Computed values

According to r²SCAN molecular dynamics, the recoil ejection of HfF from the surface of rearranged form of amorphous HfO2 with F, then modified (O replaced by 2 F: 1.7 per nm²) (16.27 eV recoil of HfF as a whole along the outward surface normal, with 1 Hf-O and 6 Hf-F bonds to the surface and Hf 1.76 Å below the highest atom, 1.19 nm² cell, 0 K, single trajectory) (remark: may be off, as the trajectory didn't conserve energy well; a learned potential made the glass) has an increase in potential energy at t = 143.41 fs of 9.16 eV, an increase in potential energy at t = 166.9 fs of 8.59 eV and an increase in potential energy at t = 193.82 fs of 9.24 eV. At the r²SCAN molecular dynamics level, the recoil ejection of Si from the surface of β-Si₃N₄ (101̄0), starting from the bare surface, with 3 O in place of 2 N at 0.8 per nm² (kick along the outward normal to Si, 3 Si-N and 1 Si-O bonds to the surface, 2.20 Å below the highest atom, 1.32 nm² cell at 0 K, one trajectory at 22.26 eV recoil) shows an increase in potential energy at t = 39.12 fs of 14.97 eV, an increase in potential energy at t = 49.34 fs of 16.81 eV, an increase in potential energy at t = 59.2 fs of 17.39 eV, an increase in potential energy at t = 74.84 fs of 18.12 eV, an increase in potential energy at t = 89.36 fs of 17.95 eV and an increase in potential energy at t = 107.17 fs of 18.30 eV. According to r²SCAN molecular dynamics, the recoil ejection of GaCl from the surface of initially clean a-InGaZnO₄ carrying 6.0 HCl per square nanometre (kick along the outward normal to the group GaCl as a whole with ligands that it shared with its neighbours, which has 4 Ga-O and 1 Cl-Zn bonds to the surface and whose Ga lies 3.52 Å below the highest atom, 1.16 nm² cell at 0 K, one trajectory after a recoil of 14.28 eV) (remark: may be off, as the trajectory didn't conserve energy well; a learned potential made the glass) has an increase in potential energy at t = 106.3 fs of 7.56 eV, an increase in potential energy at t = 133.3 fs of 8.51 eV, an increase in potential energy at t = 167.8 fs of 9.31 eV, an increase in potential energy at t = 202.3 fs of 7.74 eV and an increase in potential energy at t = 248.8 fs of 8.37 eV.